First-principles data

At the PET-OMat-S (machine-learned potential) level, Sc2C (P-3m1) (+1% biaxial strain in the (0001) plane) (remark: without LO-TO splitting) shows a highest zone-center phonon frequency of 437 cm⁻¹.

According to HSE06, CuSc4AlTe8 (P-42m) (on the lattice of CuIn4AlTe8) (remark: without LO-TO splitting) has a highest zone-center phonon frequency of 315 cm⁻¹.

At the Hartree-Fock+SOC level, orthorhombic Au1 C4 Cu1 Rb2 (Pmmm, orthorhombic) (remark: without LO-TO splitting) shows a highest zone-center phonon frequency of 2246 cm⁻¹.

According to r2SCAN, tetragonal Al1 Ca1 Mg1 Zn2 (I4̄m2, tetragonal) (remark: without LO-TO splitting) has a highest zone-center phonon frequency of 272 cm⁻¹.

According to PBEsol, trigonal As2 Hg1 (P3̄m1, trigonal) (remark: without LO-TO splitting) has a highest zone-center phonon frequency of 233 cm⁻¹.

According to LDA, hexagonal Hg1 Si1 Sr1 (P6₃/mmc, hexagonal) (+1.6% uniaxial strain along [0001]) (remark: without LO-TO splitting) has a highest zone-center phonon frequency of 303 cm⁻¹.

According to PET-MAD-S 1.6 (machine-learned potential), KSrHgBi (F-43m) (remark: without LO-TO splitting) has a highest zone-center phonon frequency of 128 cm⁻¹.

At the HSE06 level, tetragonal Cu1 Sc1 Te2 (P4̄2₁m, tetragonal) (remark: without LO-TO splitting) shows a highest zone-center phonon frequency of 231 cm⁻¹.